Computed values

When a Ge atom occupying an Al lattice site (Ge_Al) in tetragonal Al2SbAs (P-4m2, #115) (an ordered alloy) is calculated with r2SCAN+rVV10, the Bader charge of the Ge atom (defect charge +1) is 0.29 e.
We ran r²SCAN on B on Si's site next to a vacancy of O in HfSiO4 (I41/amd) (charge +1, Cs symmetry, local vibrational mode: the highest of 3) (remark: its lab check passed, but had no case like this) and found that its isotope shift of the harmonic wavenumber (¹⁰B in place of ¹¹B at the defect's B) is 42.4 cm-1 and its isotope shift of the harmonic wavenumber (¹⁸O in place of ¹⁶O at an O 1.39 Å from the defect's B) is -7.8 cm-1.
We ran r2SCAN+rVV10 on a free-standing (-111) film of 6 cation layers cut from monoclinic (P21/c) ZrO2 (bare, doped with 1 Ti for Zr per 44 Å² cell, dopants in the outermost cation layer) (remark: not checked against measurements) and found that its mean change on doping in the bond vectors of cation layer 1 (counted from the face near the dopants) is 0.15 Å, its mean change on doping in the bond vectors of cation layer 2 (counted from the face near the dopants) is 0.03 Å, its mean change on doping in the bond vectors of cation layer 3 (counted from the face near the dopants) is 0.01 Å, its mean change on doping in the bond vectors of cation layer 4 (counted from the face near the dopants) is 0.01 Å, its mean change on doping in the bond vectors of cation layer 5 (counted from the face near the dopants) is 0.00 Å and its mean change on doping in the bond vectors of cation layer 6 (counted from the face near the dopants) is 0.00 Å.
We ran harmonic transition-state theory on optB88-vdW//rev-vdW-DF2 on the reaction Ir(C2H4)2(Cp)* + O* → Ir(C2H4)2* + cyclo[CH(O)CHCHCHCH]* on Ir(100) (remark: the same calculation in rev-vdW-DF2 missed its lab check on barriers; a bond is so stretched that an adsorbate may be little more than its pieces; the path may rise further; only an estimate, as no saddle converged) and found that its log10 of the backward rate constant in s⁻¹ (300 °C, per site at unit coverages) is -17.7.
When a foreign Au atom on the (110) crystal face of cubic Mo (Im-3m, #229) (unreconstructed, with the step along [1-11], on the vicinal (5 4 -1) surface with terraces 11.5 Å wide, one Au per 8.1 Å of step, relative to Au in place of a top-layer Mo atom in the terrace's middle) is calculated with RPBE on rescaled PBEsol geometries (remark: not checked against measurements; a single point with large forces left, so relaxing it would change the energy), the site energy (in place of a step-edge Mo atom) is -0.31 eV, the site energy (in place of a top-layer Mo atom at the step's foot) is 0.72 eV, the site energy (attached to the step as an adatom, with the extra Mo atom at the bulk's energy) is -0.35 eV and the site energy (as an adatom on the terrace, with the extra Mo atom at the bulk's energy) is -0.10 eV.
When Ni in place of one Si atom 3.8 Å below the Co/Si-terminated CoSi2(110) surface is calculated with rev-vdW-DF2 (remark: this method missed its lab check on pure metals), the substitution energy (Ni taken from ferromagnetic solid Ni, Si returned to solid Si) is 0.95 eV.
When Ga migration by the vacancy mechanism in ZrSi2 (Cmcm) (on Si's site, paired with a vacancy of Si, axes c < a < b, rich limits set by the pure elements or spontaneous vacancies, ignoring other compounds) is calculated with r²SCAN (remark: this method missed its lab check; diffusion in real samples may be far faster), the activation energy of diffusion with equilibrium vacancies (Zr-rich) is 1.42 eV and the activation energy of diffusion with equilibrium vacancies (Si-rich) is 2.22 eV.
We ran PBEsol ΔSCF on r2SCAN+rVV10 geometries on a Cl atom (bonded to Ta; one of 5 alike) of intact adsorbed TaCl5 on OH- and H-passivated Si(100)-2×1 (one of each per dimer, OH lining one side of the row and H the other) (coverage 0.85 per nm²) (remark: not checked against measurements; the surface is metastable, as it has a lower form) and found that its core-level Cl 2p3/2 binding-energy shift (relative to Cl bonded to Ta in gaseous TaCl5, a mean over 5 such atoms) is -2.56 eV.
We ran r2SCAN + T-matrix and Boltzmann transport on the Cu interstitial (Cu_i) in cubic diamond (C) (neutral, 1 unpaired electron, 1e20 defects/cm³) (remark: this method missed its lab check; leaves out scattering by the defect's spin or reorientation; rough, as its electronic state depends on the k-points; rough, as an atom is too loosely held to be harmonic; the force constants are rough) and found that its reduction of the lattice thermal conductivity at 300 K is 83 % and its added thermal resistivity at 300 K is 2.0 m K/kW.
When an Y atom occupying a Zr lattice site neighboring a Ta atom occupying a Zr lattice site (Y_Zr–Ta_Zr) in monoclinic ZrO2 (charge -1, spin 1/2, about C1 symmetry, nucleus: Zr with 7 O at 2.07 to 2.26 Å, 3.46 Å from the atom with the most spin) is calculated with r2SCAN on HSE06 geometries (remark: not checked against measurements), the quadrupole coupling eQVzz/h of ⁹¹Zr is -20.8 MHz.
When a Ta atom occupying a Hf lattice site neighboring a La atom occupying a Hf lattice site (Ta_Hf–La_Hf) in HfZrO4 (Pc, #7) (polar orthorhombic phase, Hf and Zr in alternate (001) planes, charge 0, atom: Ta with 7 O at 1.88 to 2.24 Å, part of the defect) is calculated with r²SCAN, the Bader charge of Ta (ground state) is 2.92 e.
When one Hf atom on free-standing monolayer 1H-WSe2 with O in place of one Se of the upper face (where it lands from above) is calculated with r2SCAN+rVV10, the Bader charge of Hf is 1.54 e, the Hirshfeld moment of Hf is 0.57 μB, the net spin moment is 2 μB, the shortest Hf-O distance is 1.90 Å, the shortest Hf-Se distance is 2.63 Å and the shortest Hf-W distance is 2.65 Å.
When the surface reaction CH2NH_ads → CH2_ads + NH_ads on NiAl(100), Al termination is calculated with optB88-vdW//rev-vdW-DF2 (remark: not checked against measurements), the reaction energy (each species adsorbed separately) is -0.56 eV.
We ran r²SCAN on an In atom (bonded to 5 O; to 7 O without the defect; 2.69 Å from the defect) at an O vacancy (charge +2; the missing O was bonded to 4 In; nearest metals In at 2.2 Å, In at 2.4 Å, In at 2.7 Å, In at 2.7 Å and In at 3.3 Å) in a-InGaO (In:Ga = 3:1) (remark: not checked against measurements; a learned potential made the glass; includes a lasting rearrangement of the glass; without the cell's charged background, about 0.2 eV higher per unit of positive charge; with the core hole its sign may differ) and found that its initial-state In 1s binding-energy shift (relative to its element's mean in the defect-free film) is 0.23 eV and its initial-state In 1s binding-energy shift (relative to the same atom without the defect) is 0.05 eV.
We ran r²SCAN on a S atom occupying an O lattice site neighboring a Li atom occupying a Ga lattice site (S_O–Li_Ga) in monoclinic Ga2O3 (charge 0, on the Ga site with 4 O at 1.84 to 1.87 Å and the O site with 3 Ga at 1.84 to 1.94 Å) and found that its Bader charge of Ga (one atom 3.8 Å from the defect's centre) is 1.88 e, its Bader charge of O (one atom 4.3 Å from the defect's centre) is -1.31 e and its Bader charge of O (one atom 4.4 Å from the defect's centre) is -1.29 e.
When a Pd atom occupying a Mo lattice site (Pd_Mo) in rhombohedral MoS2 is calculated with r2SCAN+rVV10 with HSE06 band edges (remark: less sure for a partly filled d or f shell; a charge may not be stable; a lower state may be missing), the transition level above valence band (-1/-2) is 1.28 eV and the transition level below conduction band (-1/-2) is 0.14 eV.